DFT results

According to r2SCAN with spin–orbit coupling, valence-band holes in Cu3VSeS3 (space group No. 160) (remark: The undoped crystal's own electrons and holes change the coefficient by 10 μV/K or more up to 10¹⁸ per cm³ at 900 K, and the second set's often at heavier doping and lower temperature too. Those values hang on the gap, and on giving electrons and holes the same relaxation time. r2SCAN usually makes a gap too narrow. HSE06 gives these bands a gap of 1.88 eV) has a Seebeck coefficient α for a doping density of 1e+18/cm³ at 900 K of 626 μV/K, a Seebeck coefficient α for a doping density of 1e+19/cm³ at 900 K of 536 μV/K, a Seebeck coefficient α for a doping density of 1e+20/cm³ at 900 K of 341 μV/K and a Seebeck coefficient α for a doping density of 1e+21/cm³ at 900 K of 157 μV/K. According to r2SCAN, perovskite CaTcO3 (temp. 300 K) has a median heat-carrier MFP of 36 nm, a median group velocity vg of the heat carriers of 3.7 km s⁻¹ and a median phonon lifetime (heat-carrying modes) of 8.1 ps.